Computed values

- rutile TiO2 with 2 Y_Ti and 2 H_i per 8-f.u. cell, lowest arrangement found, stress-free, space group Ima2, the ideal rutile cell's axes a ≤ b, single domain at 0 K and fixed strain: r2SCAN+rVV10 with PBEsol's Born charges and ε∞ (remark: this method missed its lab check; undoped rutile TiO2 comes out much too soft) smallest principal value of the zero-frequency dielectric tensor 22.3, intermediate principal component of the diagonalized static dielectric tensor 56.8, largest principal static dielectric constant 59.5
- superlattice of alternating (111) layers of rock-salt MgO and BeO, period of 5 + 1 cation planes, relaxed to zero stress, C2/m, pseudocubic frame with a ≤ b ≤ c, mechanically clamped single-domain response at 0 K: r2SCAN+rVV10 with PBEsol's Born charges and ε∞ (remark: not checked against measurements; r2SCAN+rVV10 misses the rise in permittivity seen in real (Be,Mg)O films) smallest principal value of the zero-frequency dielectric tensor 8.33, intermediate principal component of the diagonalized static dielectric tensor 9.90, largest principal static dielectric constant 10.8
- BaTiO3 with the perovskite structure, (110) film at +2% biaxial strain, space group Cm, pseudocubic axes a ≤ b, single domain at 0 K and fixed strain: GGA-PBEsol (remark: the same calculation in r2SCAN+rVV10 missed its lab check; the cell is polar, so this may be a frozen ferroelectric's response) smallest principal value of the zero-frequency dielectric tensor 23.9, intermediate principal component of the diagonalized static dielectric tensor 46.4, largest principal static dielectric constant 47.4
- LaAlO3 with the perovskite structure, epitaxial (001) film at 0% misfit strain, P-1 symmetry, apc ≤ bpc, single-domain state at 0 K, strain held fixed: LDA (remark: not checked against measurements; its symmetry isn't settled) smallest principal value of the zero-frequency dielectric tensor 24.1, intermediate principal component of the diagonalized static dielectric tensor 25.4, largest principal static dielectric constant 27.1
- anatase TiO2 with 4 Zr for Ti in 8 formula units, one quasi-random cell, stress-free, space group P21, the ideal anatase cell's axes a ≤ b, single domain at 0 K and fixed strain: r2SCAN+rVV10 with PBEsol's Born charges and ε∞ (remark: this method missed its lab check; functionals disagree on how polar it is; the cell is polar, so this may be a frozen ferroelectric's response) smallest principal value of the zero-frequency dielectric tensor 18.1, intermediate principal component of the diagonalized static dielectric tensor 37.0, largest principal static dielectric constant 63.6
- TiO2 in the anatase structure with Ti-site substitution of 3 Zr per 8 f.u., one special quasirandom structure, stress-free, space group P2, ideal anatase axes ordered a ≤ b, monodomain, fixed strain, T = 0 K: r2SCAN+rVV10 with PBEsol's Born charges and ε∞ (remark: this method missed its lab check; a very soft mode makes the permittivity uncertain along one axis; the cell is polar, so this may be a frozen ferroelectric's response) smallest principal value of the zero-frequency dielectric tensor 22.9, intermediate principal component of the diagonalized static dielectric tensor 69.7, largest principal static dielectric constant 171
- TiO2 (anatase, 8 f.u.) with 2 of the Ti sites occupied by Al and 1 of the O sites vacant, lowest arrangement found, (101) film at 0% biaxial strain, space group P-1, the ideal anatase cell's axes, single domain at 0 K and fixed strain: GGA-PBEsol (remark: the same calculation in r2SCAN+rVV10 missed its lab check; the anatase cell is partly reconstructed; for one orientation of the dopants) smallest principal value of the zero-frequency dielectric tensor 14.4, intermediate principal component of the diagonalized static dielectric tensor 19.8, largest principal static dielectric constant 24.1
- TiO2/HfO2 superlattice (rutile phase, (101) stacking), 1 and 1 cation planes in turn, stress-free, space group Pc, the ideal rutile cell's axes, single domain at 0 K and fixed strain: LDA (remark: the same calculation in r2SCAN+rVV10 missed its lab check; the cell is polar, so this may be a frozen ferroelectric's response; undoped rutile TiO2 comes out much too soft) smallest principal value of the zero-frequency dielectric tensor 45.8, intermediate principal component of the diagonalized static dielectric tensor 52.3, largest principal static dielectric constant 56.6